Computed values

| compound | system | theory | remark | desorption energy of the gas-phase product [eV] |
|---|---|---|---|---|
| β-Si3N4(0001) (NH2: 6.0/nm², NH: 6.0/nm²) | reaction N-H* + Mg(EtCp)2 → N-Mg(EtCp)* + EtCpH (first ligand exchange), lateral cell size 1.50 nm² | rev-vdW-DF2//r²SCAN+rVV10 | not checked against measurements; includes a rearrangement after desorption | -0.06 |